[HSE06 ΔSCF on r2SCAN geometries] amorphous phase of In-Ga-Zn-O with 2:2:1 cation stoichiometry, Ga atom (neighbours O at 1.80, 1.85, 1.87 and 1.88 Å; nearest metal Zn at 3.02 Å), undefected host, quenched structure no. 7 (remark: not checked against measurements; a learned potential made the glass): ΔE_B(Ga 2p) with respect to the pristine-film Ga average = -0.49 eV
[transition-state theory on optB88-vdW//r2SCAN+rVV10] OH-terminated amorphous HfO2 (6.7 OH nm⁻²), reaction EtI → I* + C2H5* (EtI = iodoethane), at a gas pressure of 10 Pa, in a 1.19 nm² simulation cell (remark: r2SCAN+rVV10 missed its lab check on sticking probabilities; one patch of a glass that a learned potential made; the product can fall back, so it assumes a further step that takes 1 s; with estimated vibrations): lg(r_net / s⁻¹) per site, competing pathways excluded, T = 150 °C = -2.9, lg(r_net / s⁻¹) per site, competing pathways excluded, T = 250 °C = -2.3, lg(r_net / s⁻¹) per site, competing pathways excluded, T = 350 °C = -2.8, lg(r_net / s⁻¹) per site, competing pathways excluded, T = 450 °C = -4.1
[ωB97M-V//ωB97X-D3(BJ)] gaseous TaCl2Br⁻, quartet, anion of: bromodichlorotantalum: electronic spin-state splitting E_doublet − E_quartet = 0.15 eV
[rev-vdW-DF2//r2SCAN+rVV10] F-terminated wurtzite ZnO(10-10) with 11.9 F/nm², reaction Zn* + 2 F* + NH3(g) → Zn vacancy + ZnF2(NH3)(g) at a top Zn atom (originally bonded to 4 F and 1 O), 1.34 nm² supercell (remark: not checked against measurements; the surface is metastable, as it has a lower form): overall reaction energy per atom removed = 1.38 eV
[LAK on r2SCAN geometries] amorphous phase of In-Ga-Zn-O with 3:1:1 cation stoichiometry, In atom (bonded to 4 O; 3.21 Å from the defect) at an O vacancy holding two H (charge +2; as one H on metal and a hydroxyl; the missing O was bonded to 3 In and 1 Ga; nearest metals Ga at 1.7 Å, In at 2.3 Å, In at 2.6 Å, In at 2.9 Å and In at 3.3 Å) (remark: such values missed their lab check, which had only other elements; a learned potential made the glass): indium-115 quadrupolar coupling C_Q = 239 MHz
[r2SCAN] wurtzite AlN with Be on 12.5% of the cation sites and compensating vacancies on 4.17% of the N sites, stress-free, one quasi-random Al42Be6N46 cell (remark: the same calculation in r2SCAN+rVV10 missed its lab check): high-frequency dielectric constant perpendicular to the c axis = 4.17, high-frequency relative permittivity ε_∞ along c = 4.36
[B3LYP-D4/C-PCM] 2nd TS of Ga-As scission in GaAs wet etching (etchant H3PO4, water solvent, cluster model Ga(OH)2(H2O)-AsH2), 4 further explicit waters, etchant at 1 mol/L, a path on which the metal first binds the new group; at this point: 2 H transfers: gallium–arsenic separation along the bond to the leaving group = 2.421 Å, magnitude of the imaginary frequency ν‡ = 994 cm-1
[ωB97M(2)//PBE0-D3(BJ)] gas-phase reaction Al(CH3CH(CH2)CH3)Cl2 → Al(CH3CHCH2)Cl2 + CH3 (remark: not checked against measurements): molar enthalpy of reaction at 298 K = 339.6 kJ mol⁻¹
[rev-vdW-DF2] Al(N(CH3)2)2(acac) adsorbed on Al/Ir-terminated IrAl(110), acac: acetylacetonate: largest C-O bond length inside the adsorbate = 1.48 Å, largest Al-N bond length inside the adsorbate = 1.89 Å, largest C-N bond length inside the adsorbate = 1.49 Å
[transition-state theory on rev-vdW-DF2//r2SCAN+rVV10] bare TiC(100), HfCl4 adsorbed, 1.21 nm² cell (remark: not checked against measurements): Arrhenius E_a for molecular desorption at 250 °C = 2.45 eV, log10(k_des/s⁻¹) for molecular desorption at 150 °C = -10.9, log10(k_des/s⁻¹) for molecular desorption at 250 °C = -5.3, log10(k_des/s⁻¹) for molecular desorption at 350 °C = -1.5, log10(k_des/s⁻¹) for molecular desorption at 450 °C = 1.2
[a collision-limit estimate on CCSD(T)//PBE0-D3(BJ) with Lindemann falloff] the gas-phase reaction cyclo[CH2CH2CH2CH2CH2] → cyclo[CH2CH2CH2CH2CH] + H (remark: not checked against measurements): log10 of the upper limit to the rate constant in s⁻¹ at 300 °C in 100 Pa of N2 = -18.7
[harmonic transition-state theory on optB88-vdW//rev-vdW-DF2] breakdown of SiH2OH already adsorbed on ruthenium (10-15) into SiH2* and OH* (remark: the same calculation in rev-vdW-DF2 missed its lab check on barriers; the barrier may be far too high, as the path may not begin at the reactant's lowest pose): log10 of the backward rate constant in site⁻¹ s⁻¹ at 300 °C and unit coverages = 4.0
[B2GP-PLYP-D3(BJ)//ωB97X-D3(BJ)] gas-phase electron-impact dissociative ionization e + InCl(OH)2 → In(OH)2⁺ + Cl + 2e (remark: not checked against measurements): 0 K thermochemical threshold energy = 11.42 eV
[rev-vdW-DF2] reaction SiCH3* + H* → CH4* + Si* on Ru/Si-terminated CsCl-type RuSi(110) (remark: not checked against measurements): energy change of the surface reaction, each species adsorbed on its own = 0.46 eV
[HSE06-D3(BJ)//r2SCAN+rVV10] hydrogen-covered Si(001) with a (2×1) reconstruction, neutral Bi atom on Si's site, cell area 2.36 nm² (remark: its electronic state is in doubt; its k-points omit Γ, so the gap may be too wide): theoretical gap of the thin slab with its surface states (with Bi in the ninth atomic layer) = 0.14 eV, highest occupied level of the slab (with Bi in the ninth atomic layer, relative to vacuum) = -3.69 eV, lowest unoccupied level of the slab (with Bi in the ninth atomic layer, relative to vacuum) = -3.55 eV
[r2SCAN] amorphous indium zinc oxide with an atomic In:Zn ratio of 1:1, O atom (bonded to 3 In and 1 Zn; 3.43 Å from the defect) at interstitial H (charge +1; as a hydroxyl; nearest metals Zn at 2.5 Å, Zn at 2.6 Å, Zn at 2.6 Å, Zn at 2.7 Å and Zn at 2.7 Å) (remark: such values missed their lab check; a learned potential made the glass; the structure isn't a minimum in HSE06; includes a lasting rearrangement of the glass): ¹⁷O quadrupolar coupling constant C_Q = -1.89 MHz, EFG asymmetry parameter η = 0.81